Simulation summary

r²SCAN+rVV10 predicts that an isolated TiO2(101) slab of 6 cation layers cleaved from bulk anatase (I41/amd) (2×1 cell, bare, doped with 1 Zr for Ti per 39 Å² cell, dopants in the outermost cation layer) (remark: not checked against measurements) has a solution energy (taking up monoclinic ZrO2 and giving off rutile TiO2) of 0.525 eV per Zr and a change in vacuum-level offset upon doping (face nearer the dopants minus far face) of 0.15 eV.